First-principles data

| crystal | symmetry | system | theory | remark | result | measured |
|---|---|---|---|---|---|---|
| CsFeF6 | R-3, rhombohedral | - | MS1 | doubtful | mean electron effective mass 7.44 m_e | - |
| Al7As3Sb4 | R3 | - | r2SCAN | - | mean electron effective mass 0.34 m_e | - |
| Sb2STe2 | P2/m, monoclinic | +1% uniaxial strain along [010] | B3PW91 | - | onset of strong absorption (10 per μm) 1.453 eV; reflectance at 589 nm 60.36 %; refractive index at 589 nm 6.290; extinction coefficient at 589 nm 3.214; refractive index at 193 nm 1.019; extinction coefficient at 193 nm 1.827 | - |
| KrF3 | P2_1/c, monoclinic | at 1.5 GPa | G0W0+BSE | - | binding energy of the lowest direct exciton 3.478 eV; energy of the lowest bright exciton 4.896 eV; refractive index at 589 nm with excitons 1.685 | - |
| NbMn2Te6 | C2/m, monoclinic | +0.8% biaxial strain in the (010) plane | HSEsol | - | net magnetic moment 0.69 μB/atom | - |
| CoPt6In | P4/mmm | -1% biaxial strain in the (001) plane | r2SCAN | not the ground state | net magnetic moment 0.42 μB/atom | - |
| MgHf2Ni4Al | P312, trigonal | - | PBEsol | - | formation energy -0.48 eV/atom | - |
| Ga4GeO4 | Cmc21 | - | PBEsol | - | mean electron effective mass 0.18 m_e | - |
| NbZn2Tl | P4/mmm, tetragonal | - | PBEsol | - | density 10.57 g/cm³; mean distance to the nearest neighbour 2.864 Å; lattice constant a 4.098 Å; lattice constant c 4.003 Å; mean distance from the Tl site to its 12 nearest neighbours 2.876 Å | - |
| chalcopyrite copper gallium selenide | I-42d, tetragonal | +3.6% shear strain between [110] and [001] | r²SCAN0 | - | theoretical band gap 2.18 eV | unstrained CuGaSe2 (chalcopyrite, I-42d): band gap 1.68 eV |
| Zr5Ga2C3 | R-3m, rhombohedral | - | PBEsol | - | formation energy -0.85 eV/atom | - |
| CuAgCdGeSe2Te2 | P1, triclinic | - | PBEsol | - | volume 26.6 Å³/atom | - |
| Co3Si2 | R-3m, rhombohedral | - | PBEsol | - | formation energy -0.48 eV/atom | - |
| Cr2S2ClI | Pmm2, orthorhombic | - | HSE06 | - | theoretical band gap 1.46 eV | - |
| Mn4HgGaC2 | P-6m2, hexagonal | spins alternating (11-20) planes | r2SCAN | - | density of states within about 0.4 eV of the Fermi level 0.461 states/eV per atom; largest spin moment on one atom 3.116 μB; energy relative to the ferromagnetic start 61.92 meV per Mn atom | - |
| Zr2Ta3Cr | R-3m, rhombohedral | +2.4% uniaxial strain along [1-100] | LAK | - | volume 20.0 Å³/atom | - |